Computed values

With PET-MAD-S 1.6 (machine-learned potential), we obtain for Mo$_{2}$Nb$_{2}$Zr (Cmcm, No. 63) (remark: without LO-TO splitting) a top zone-centre optical mode of 210 cm-1.
Calculations on the neutral hafnium vacancy in Hf$_{2}$Mg$_{3}$ (R$\bar{3}$m, No. 166) (Mg-rich case, periodic cell with 35 atoms) with r²SCAN yield an energy of formation of 2.67 eV.
With HSEsol, we obtain for Sn$_{2}$GaSb(110) (I$\bar{4}$2d, No. 122) (4.5 Å thick) a calculated E$_{gap}$ of 0.00 eV.
With MACE-MPA-0+D3(BJ) (machine-learned potential), we obtain for Al$_{4}$GaN$_{2}$P$_{3}$ (I$\bar{4}$m2, No. 119) a formation enthalpy of -0.74 eV atom⁻¹.
With HSE, we obtain for SnAl$_{3}$V$_{12}$ (Fm$\bar{3}$, No. 202) a calculated E$_{gap}$ of 0.00 eV.
With MACE-MPA-0 (machine-learned potential), we obtain for Cd$_{2}$KRbAs$_{2}$ (P$\bar{3}$m1, No. 164) a stiffness matrix element C44 of 10.78 GPa, a polycrystalline Poisson's ratio ν (Hill average) of 0.267, a polycrystalline longitudinal sound velocity of 3.280 km/s, a speed of sound (shear waves, polycrystal) of 1.849 km/s and an elastic Debye temperature θ$_{D}$ of 192.4 K.
With GGA-PBEsol, we obtain for PuRb$_{2}$Cl$_{6}$(10$\bar{1}$0) (P$\bar{3}$m1, No. 164) (6.3 Å thick) an average nearest-neighbour interatomic distance of 2.734 Å, a height difference between the highest and lowest nuclei in the film of 4.081 Å and a shortest interatomic contact of 2.542 Å.
Calculations on Au$_{2}$TlRbI$_{4}$(001) (I222, No. 23) (4.3 Å thick) with optB88-vdW (remark: doubtful: the result may owe much to the strain of another method's geometry) yield an ionization energy of 5.89 eV.
Calculations on Sr substituting for Y (15-fold site) in Y5Sn3 (P63/mcm) (1 in 20) with GGA-PBEsol yield a substitutional energy of 0.69 eV.
Calculations on SnGa$_{2}$Mn$_{2}$(0001) (P$\bar{3}$m1, No. 164) (9.9 Å thick) with optPBE-vdW yield a calculated E$_{gap}$ of 0.00 eV.
Calculations on the neutral zirconium vacancy in ZrY$_{3}$O (Pm$\bar{3}$m, No. 221) (40-atom supercell, elemental reference states) with SevenNet-0 (machine-learned potential) yield an energy of formation of -0.46 eV.
With r2SCAN+D3(BJ)-ATM+SOC, we obtain for Sn$_{3}$Sb$_{2}$As (I4/mmm, No. 139) an average DOS within approximately ±0.4 eV of the Fermi level of 0.424 states/eV per atom.
Calculations on the neutral fluorine vacancy (site 1 of 2) in CoMgLi$_{2}$F$_{6}$ (R3, No. 146) (40-atom supercell) with HSE (remark: doubtful: the result may owe much to the strain of another method's geometry) yield a calculated widest band gap in the vicinity of the Fermi level of 1.321 eV and a calculated gap between the highest occupied and lowest unoccupied levels of 0.771 eV.
Calculations on ZnTlLiSe$_{2}$ (C2/m, No. 12) with HSE yield a calculated E$_{g}$^dir of 2.292 eV.
With PET-OMat-S (machine-learned potential), we obtain for the (110) surface of TiMn2Sb (Fm-3m) (6.4 Å film) a surface energy of 1.58 J/m².
With PBEsol+SOC, we obtain for Al$_{2}$CuO$_{4}$ (I4$_{1}$/amd, No. 141) an average DOS within approximately ±0.4 eV of the Fermi level of 0.489 states/eV per atom, a maximum site-projected spin moment of 0.630 Bohr magnetons and a magnitude of the largest atomic orbital magnetic moment of 0.137 Bohr magnetons.
With GGA-PBEsol, we obtain for a slab cut parallel to the (110) plane of InZnBa$_{2}$ (about 14 Å thick, with strontium in place of the outermost barium) an average nearest-neighbour interatomic distance of 3.364 Å, a distance between the outermost atomic planes of 11.34 Å and a first-neighbor distance from a substitutional site to the film's host atoms of 3.310 Å.
Calculations on the (10-10) surface of Mg3Sc3CuGe2 (P-62m) (6.0 Å film) with vdW-DF-C09 yield a workfunction of 2.96 eV.
Calculations on the neutral cadmium vacancy (site 3 of 3) in Zn$_{4}$Cd$_{3}$Te$_{7}$ (R3m, No. 160) (42-atom supercell, elemental reference states) with MACE-MPA-0 (machine-learned potential) yield an energy of formation of 1.70 eV.
With BEEF-vdW, we obtain for a neutral gallium-on-gold antisite defect (10-fold site) in Sn$_{2}$GaAu$_{7}$Sb$_{2}$ (I4/mmm, No. 139) (24-atom supercell) an average DOS within approximately ±0.4 eV of the Fermi level of 0.435 states/eV per atom.
Calculations on Ga substituting for Zn (site 2 of 3) in CdHg2Zn3S6 (P3m1) (1 in 9) with r²SCAN (remark: doubtful) yield a substitutional energy of 1.31 eV.
With MS1, we obtain for SnAg$_{4}$Sb(101) (P4/mmm, No. 123) (13.6 Å thick) (remark: doubtful: it includes the strain energy of another functional's geometry) a surface energy of 0.64 J/m².
Calculations on a substitutional rhenium impurity at the copper site in stannite ZnCu$_{2}$GeSe$_{4}$ (I$\bar{4}$2m, No. 121) (1 in every 8 substituted) with r²SCAN yield a substitutional energy of 3.52 eV.
Calculations on Mo$_{4}$W$_{3}$Ta (P2/m, No. 10) with GGA-PBEsol yield a formation enthalpy of -0.05 eV atom⁻¹.
With r²SCAN, we obtain for the neutral gallium vacancy in GaTi$_{2}$Ge$_{3}$ (Amm2, No. 38) (54-atom supercell) an average DOS within approximately ±0.4 eV of the Fermi level of 0.376 states/eV per atom.
With GGA-PBEsol, we obtain for a neutral carbon interstitial in Ni$_{2}$Ca (P6$_{3}$/mmc, No. 194) (36-atom supercell) a maximum host-atom displacement Δr$_{max}$ of 0.292 Å.
Calculations on Ga$_{2}$AlCu$_{2}$NiZrSc$_{2}$ (Amm2, No. 38) with HSE yield an average DOS within approximately ±0.4 eV of the Fermi level of 0.492 states/eV per atom.
With SCAN+rVV10, we obtain for a sheet of InGaSe2 (C2/m) (2 layers) a calculated E$_{g}$^dir of 1.620 eV.
With r2SCAN+SOC, we obtain for Nb$_{11}$Hf(010) (Cmmm, No. 65) (20.9 Å thick) a workfunction of 4.60 eV.
Calculations on Cd$_{2}$SeTe(010) (Pmn2$_{1}$, No. 31) (8.9 Å thick) with DFT-LDA yield a calculated E$_{gap}$ of 1.19 eV.
With HSE12s, we obtain for Ir8Mg5CdSi2 (Amm2) a cell volume per atom of 14.1 Å3/atom.
Calculations on Ga$_{2}$ZnCuLa (I$\bar{4}$m2, No. 119) with BEEF-vdW yield an average DOS within approximately ±0.4 eV of the Fermi level of 0.457 states/eV per atom.